Q: What does VASP (PBEsol) give for Si with 5% Ge, doped with 10^18.1 cm⁻³ B, grown at 650 °C with 10^−1 bar of hydrogen, annealed at 300 °C?
A: The log₁₀ of the valence-band hole concentration in cm⁻³ is 18.07 and the supersaturation (μ − μ_sat) is -0.191 eV.

Q: What does HSE06 defect energies in mass action give for 4H-SiC with aluminum doping of 10^18.3 cm⁻³ for a growth temperature of 1700 °C and an anion share of 1?
A: The log₁₀ of the valence-band hole concentration in cm⁻³ is 17.26, the log₁₀(compensating charge density/cm⁻³) is 12.62, the log10 dopant solubility [cm^-3] is 19.65 and the supersaturation (μ − μ_sat) is -0.992 eV.

Task: estimate the VASP (PBEsol) result for 400 °C-annealed InAs with a GaAs content of 47% and zinc doping of 10^19.3 cm⁻³ (growth conditions: 500 °C, anion share 0.2, 10^−1 bar hydrogen).
Answer: log₁₀ of the valence-band hole concentration in cm⁻³ 19.30, acceptor energy level 0.0181 eV and supersaturation (μ − μ_sat) -0.211 eV

Q: What does our DFT code (r²SCAN) give for BAs, doped with 10^19.2 cm⁻³ Be, grown at 900 °C with anion share 0.8?
A: The log₁₀ of the valence-band hole concentration in cm⁻³ is 19.20, the acceptor energy level is 0.0464 eV, the log10 dopant solubility [cm^-3] is 19.52 and the supersaturation (μ − μ_sat) is -0.154 eV.

Q: What does HSE (33% exact exchange) defect energies in mass action give for SnS grown at 400 °C (anion share 1) with Na at a doping level of 10^18.6 cm⁻³?
A: The log₁₀ of the valence-band hole concentration in cm⁻³ is 18.82, the log₁₀(compensating charge density/cm⁻³) is 12.68 and the supersaturation (μ − μ_sat) is -0.206 eV.

Q: What does VASP (PBEsol with hybrid band edges) give for GaP, doped with 10^19.3 cm⁻³ Mg, grown at 1000 °C with anion share 0.6 and 10^−1 bar of hydrogen, annealed at 475 °C?
A: The log₁₀ of the valence-band hole concentration in cm⁻³ is 18.76, the acceptor energy level is 0.0392 eV and the supersaturation (μ − μ_sat) is 0.277 eV.

Task: estimate the VASP (PBEsol) result for Zn-doped CuInSe2 (10^18 cm⁻³) grown at 950 °C with an anion share of 0.8 and a Cu share of 0.5.
Answer: log₁₀ of the valence-band hole concentration in cm⁻³ 20.85, acceptor energy level 0.0386 eV and supersaturation (μ − μ_sat) -0.917 eV

Q: What does VASP (PBEsol) give for GaAs doped to 10^18.35 cm⁻³ with beryllium, grown at 575 °C in 10^−0.5 bar of hydrogen with the anion chemical potential a fraction 0.5 of the way from the anion-poor to the anion-rich limit, and subsequently annealed at 575 °C?
A: The log₁₀ of the valence-band hole concentration in cm⁻³ is 18.35, the acceptor energy level is 0.0202 eV, the log10 dopant solubility [cm^-3] is 20.45 and the supersaturation (μ − μ_sat) is -0.740 eV.

Q: What does VASP (PBEsol) give for phosphorus-doped CdTe with a dopant concentration of 10^17 cm⁻³, grown at 700 °C with anion share 0.1 and a hydrogen partial pressure of 10^0 bar?
A: The log₁₀ of the valence-band hole concentration in cm⁻³ is 16.96, the log₁₀(compensating charge density/cm⁻³) is 15.34, the log10 dopant solubility [cm^-3] is 19.23 and the supersaturation (μ − μ_sat) is -0.565 eV.

Task: estimate the VASP (PBEsol with hybrid band edges) result for WSe2, doped with 10^20.7 cm⁻³ Nb, grown at 1100 °C with anion share 0.6.
Answer: log₁₀ of the valence-band hole concentration in cm⁻³ 20.70, log10 dopant solubility [cm^-3] 20.86 and supersaturation (μ − μ_sat) -0.107 eV

Q: What does VASP (PBEsol) give for GaP grown at 900 °C (anion share 0.6) with Be at a doping level of 10^18.8 cm⁻³?
A: The log₁₀ of the valence-band hole concentration in cm⁻³ is 18.80, the log10 dopant solubility [cm^-3] is 20.15 and the supersaturation (μ − μ_sat) is -0.638 eV.

Task: estimate the VASP (PBEsol) result for WS2 grown at 900 °C (anion share 0) with Nb at a doping level of 10^18 cm⁻³.
Answer: log₁₀ of the valence-band hole concentration in cm⁻³ 17.55 and supersaturation (μ − μ_sat) -0.898 eV